Computed values

Compound; System; Method; Remark; Result
CCN* → CN* + C* on Si-terminated tetragonal MoSi₂(112); -; harmonic transition-state theory on optB88-vdW//rev-vdW-DF2; the same calculation in rev-vdW-DF2 missed its lab check on barriers; "log10 of the forward rate constant in s⁻¹ at 200 °C -4.5; log10 of the forward rate constant in s⁻¹ at 300 °C -1.4; log10 of the forward rate constant in s⁻¹ at 400 °C 0.9"
neutral Fe atom interacting with a neutral Br atom in vacuum; lowest-energy state found, separate α and β spatial orbitals; scalar-relativistic CCSD(T); unlike r2SCAN's; "N↑ − N↓ at 0.4 Å separation 1; N↑ − N↓ at 1 Å separation 1"
clean Al-adatom-reconstructed AlN(0001)-2×2; "reaction SiH4(g) → SiH3* + H* (dissociative adsorption; SiH3 goes to the Al adatom and H to the Al rest atom) at an adatom and the nearest rest atom (bare Al and bare Al), lateral cell size 1.00 nm²"; transition-state theory on r²SCAN+rVV10; "this method missed its lab check on barriers; other bonds change too"; "base-10 logarithm of the forward reaction rate (s⁻¹ per vacant site) for the gaseous reactant at 1 Torr and 1100 °C 4.3; base-10 logarithm of the forward reaction rate (s⁻¹ per vacant site) for the gaseous reactant at 1 Torr and 1350 °C 4.2; base-10 logarithm of the forward reaction rate (s⁻¹ per vacant site) for the gaseous reactant at 1 Torr and 1600 °C 4.2"
pre-reaction complex of the gas-phase protolysis WCl₅ + HCOOH → W(HCOO)Cl₄ + HCl; spin multiplicity 2; ωB97X-D3(BJ); -; "scissile W–Cl bond distance 2.40 Å; tungsten-chlorine bond order from Mayer analysis for the bond that the reaction breaks 0.83; scissile H–O bond distance 1.00 Å; hydrogen-oxygen bond order from Mayer analysis for the bond that the reaction breaks 0.85; separation of the tungsten and oxygen atoms between which the reaction forms a bond 2.22 Å; W–O Mayer BO (bond made in the reaction) 0.37"